| crystal | symmetry | functional | reflectance (450 nm) [%] | reflectance (550 nm) [%] | reflectance (633 nm) [%] | reflectance (650 nm) [%] |
|---|---|---|---|---|---|---|
| Sc₄SeTe₃ | Cmmm, No. 65 | r2SCAN | 22 | 22 | 34 | 38 |